First-principles data

crystal & space group & system & functional & result \\
\hline
orthorhombic perovskite scandium aluminate & - & - & DFT-PBE & longest distance from Al to its first shell of neighbours 1.938 Å \\
Ga2AlAs3 & Imm2 & biaxially strained by -1.5% in the (001) plane & DFT-r2SCAN & longest distance from Al to its first shell of neighbours 2.444 Å; strain normal to the (001) plane 1.321 % \\
InGaAl2O6 & Cm & +3% biaxial strain in the (100) plane & DFT-PBEsol & longest distance from Al to its first shell of neighbours 1.826 Å; strain normal to the (100) plane -3.590 % \\
Bi2FeAlO6 & C2/m & 2 GPa & DFT-PBEsol & longest distance from Al to its first shell of neighbours 1.897 Å; change in volume -1.251 % \\
La2InAl2Sb & Imm2 & -2% biaxial strain in the (001) plane & DFT-PBEsol & longest distance from Al to its first shell of neighbours 2.640 Å; strain normal to the (001) plane 1.605 % \\
Al2TaNbO8 & Cm & biaxially strained by -3% in the (001) plane & DFT-PBE & longest distance from Al to its first shell of neighbours 1.932 Å; strain normal to the (001) plane 4.332 % \\
GaAlAsBi & I2_12_12_1 & - & DFT-r2SCAN & longest distance from Al to its first shell of neighbours 2.727 Å \\
TiNiAl2 & Pmc21 & +3% biaxial strain in the (100) plane & DFT-PBEsol & longest distance from Al to its first shell of neighbours 3.033 Å; strain normal to the (100) plane -2.156 % \\
Cu3Al5 & Pm & biaxially strained by -1.2% in the (001) plane & DFT-PBE & longest distance from Al to its first shell of neighbours 2.981 Å; strain normal to the (001) plane 1.254 % \\
Mn2AlSb & P2_1 & +1% uniaxial strain parallel to [001] & DFT-PBE & longest distance from Al to its first shell of neighbours 3.137 Å; mean transverse strain -0.248 % \\
Al3O4 & Imma & 3 GPa & DFT-PBE & longest distance from Al to its first shell of neighbours 2.012 Å; change in volume -1.713 % \\
Al4AsSb3 & Cmmm & at 4 GPa & DFT-r2SCAN & longest distance from Al to its first shell of neighbours 3.385 Å; change in volume -5.443 % \\
InGaAlSb3 & Imm2 & - & DFT-PBEsol & longest distance from Al to its first shell of neighbours 2.683 Å \\
Pt3Ni3Al2 & Pmmm & biaxially strained by +1.6% in the (001) plane & DFT-PBE & longest distance from Al to its first shell of neighbours 2.765 Å; strain normal to the (001) plane -1.885 % \\
LaScAl2O6 & Imm2 & - & DFT-r2SCAN & longest distance from Al to its first shell of neighbours 1.968 Å \\
Y3In2Al2GaN8 & Cm & -2.4% uniaxial strain parallel to [100] & DFT-PBEsol & longest distance from Al to its first shell of neighbours 2.198 Å; mean transverse strain 0.419 % \\